Calculated properties

(101̄0)-oriented wurtzite magnesium monoxide surface [P6₃mc, no. 186], 5.7 Å thick layer | GGA-PBEsol | surface energy σ 1.36 J m-2; vs experiment: MgO (Fm-3m): surface energy 1.2 J/m² (single crystal, solid-vapour)
Sn₄S₇Te [P3m1, no. 156], Al at the Sn position (Al_{Sn}) (site 4 of 4), doped with 25% aluminum | DFT-LDA | DOS near E_F (about ±0.4 eV) 0.302 states/eV per atom
manganous oxide, (110) thin film, thickness ≈ 9 Å, Fe substituted for the outermost Mn | GGA-PBEsol | DOS near E_F (about ±0.2 eV) 0.731 states/eV per atom | spin polarisation near the Fermi level 1.75 % | highest spin magnetic moment among all atomic sites 4.189 μ_B
(112̄0)-oriented RbYS₂ surface [R3̄m, no. 166], 6.1 Å thick layer | HSE06@PBE | CBM depth below vacuum 1.75 eV